First-principles data

Compound & Space group & System & Functional & Remark & Result \\
\hline
monoclinic NiCu$_2$Sn$_4$ & C2/m & - & PET-OMat-S (machine-learned potential) & - & bulk modulus 79 GPa \\
monoclinic Ga$_4$As$_3$Sb & Cm & bismuth on the antimony site (Bi$_{\mathrm{Sb}}$) (site 2 of 2), site fraction 1/6 & r²SCAN+D3(BJ)-ATM & - & substitution energy 0.63 eV \\
scheelite-type ScVO4 & I41/a & - & r²SCAN & - & energy of formation -3.12 eV/atom \\
α-MnMoO$_4$ & C2/m & gallium on the manganese site (Ga$_{\mathrm{Mn}}$) (site 2 of 2), site fraction 1/4 & r²SCAN & not the ground state & net spin moment of the cell 16 μB; largest spin moment on one atom 4.234 μB \\
tetragonal BaAgCuSb$_2$(100) & P4/nmm & t$_{film}$ = 9.4 Å & GGA-PBEsol & - & surface energy 0.70 J/m2 \\
cubic Lu$_2$Sn$_2$O$_7$ & Fd$\bar{3}$m & lanthanum on the lutetium site (La$_{\mathrm{Lu}}$), site fraction 1/8 & HSE & doubtful: it includes the strain energy of another functional's geometry & substitution energy 0.02 eV \\
tetragonal Au$_5$Ag$_4$(100) & I4/mmm & t$_{film}$ = 17.3 Å & HSE12s & - & work function 4.59 eV \\
tetragonal CaZrP(100) & P4/nmm & t$_{film}$ = 18.5 Å & r²SCAN+SOC & - & density of states within about 0.2 eV of the Fermi level 0.492 states/eV per atom \\